Computed values

Compound  Case  Functional  Remark  Result
the gas-phase reaction AlH2(Me-amd) → AlH(Me-amd) + H  Me-amd: N,N'-dimethylacetamidinate  r2SCAN-D4//PBE0-D3(BJ)  not checked against measurements  reaction enthalpy at 298 K 347.6 kJ mol⁻¹
gas-phase reaction GeH3(NHMe) → GeH4 + HN=CH2  -  CCSD(T)//PBE0-D3(BJ)  not checked against measurements  reaction enthalpy at 298 K 96.4 kJ mol⁻¹
the gas-phase reaction La(hfac)3 + H2O → La(OH)(hfac)2 + Hhfac  hfac: hexafluoroacetylacetonato  ωB97M-V//PBE0-D3(BJ)  not checked against measurements  reaction enthalpy at 298 K 95.7 kJ mol⁻¹; Δ_rG (298 K, 1 bar) 80 kJ mol⁻¹; Δ_rG (500 K, 1 bar) 66 kJ mol⁻¹; Δ_rG (700 K, 1 bar) 52 kJ mol⁻¹
the gas-phase reaction PdCp(allyl) + H2 → Pd(allyl)H + CpH  -  PBE0-D3(BJ)  not checked against measurements  reaction enthalpy at 298 K 128.4 kJ mol⁻¹; entropy change of the reaction at 298 K and 1 bar 64 J/(mol K)